Calculated properties

crystal & symmetry & theory & remark & net spin moment [μB per atom] \\
\hline
tetragonal Hf4NbN4 & I4/m & r2SCAN & - & 0.00 \\
cubic nickel disilicide & Fm-3m & LDA & - & 0.00 \\
tetragonal Zn2GeTe4 & I-42m & HSE06 & - & 0.00 \\
monoclinic AgZn15O12S4 & Cm & r2SCAN & the magnetic order is undecided & 0.03 \\
Sc4Bi3Se & Cmmm & r2SCAN+rVV10 & - & 0.00 \\
ZnIn2SnP4 & I-42m & r2SCAN+rVV10 & - & 0.00 \\
cubic Gd3InO6 & Ia-3 & r2SCAN & - & 0.00 \\
B-phase vanadium dioxide & - & r2SCAN+U+rVV10 & - & 0.33 \\
rhombohedral Cd4ZnSe5 & R3m & HSE06 & - & 0.00 \\
Rh5GeSi2 & Pbam & r2SCAN & - & 0.00 \\
triclinic Hf12Sn3TaO32 & P1 & r2SCAN0 & the magnetic order is undecided & 0.02 \\
tetragonal Hf2TaMn3 & P4/mmm & r2SCAN & the magnetic order is undecided & 0.34 \\
orthorhombic In12V3WO28 & Imm2 & r2SCAN & the magnetic order is undecided & 0.02 \\
CuHgTe2 & I-42d & r2SCAN & - & 0.00 \\
hexagonal Zr3Cu4Ge2 & P-62m & r2SCAN & - & 0.00 \\
orthorhombic ZnZr6N4 & Cmcm & revTPSS & - & 0.00 \\
hexagonal Hf4PbC3 & P63/mmc & r2SCAN+rVV10 & - & 0.00 \\
cubic CdZn7Se8 & F-43m & r2SCAN & - & 0.00 \\
monoclinic Ba3Fe2O6 & P21/c & r2SCAN & - & 0.00 \\
Ca2LaTaO6 & Pc & r2SCAN+rVV10 & - & 0.00 \\
RbSH & I4/m & r2SCAN+rVV10 & - & 0.00 \\
hexagonal NpHBr2 & P63/mmc & r2SCAN+rVV10 & - & 0.00 \\
hexagonal SrAs2O6 & P63/mcm & r2SCAN & - & 0.00 \\
trigonal K8Li8Pb7SiF48 & P312 & PBE0 & - & 0.00 \\
monoclinic CdBe15Te8S8 & C2 & r2SCANh & - & 0.00 \\
monoclinic Nb2As4O15 & P21 & r2SCAN & - & 0.00 \\
LuMoO4 & C2/c & r2SCAN+U & - & 0.00 \\
Hg5Se4S & R3m & r2SCAN+rVV10 & - & 0.00 \\
monoclinic K2Hg2NiBr8 & C2/m & r2SCAN+rVV10 & - & 0.00 \\
MnFe14Ga & Pm-3m & r2SCAN & - & 2.50 \\
monoclinic FeCr(PO4)2 & P21/m & r2SCAN+U & - & 0.00 \\
orthorhombic Cs3K7Au2 & Cmmm & r2SCAN & - & 0.00 \\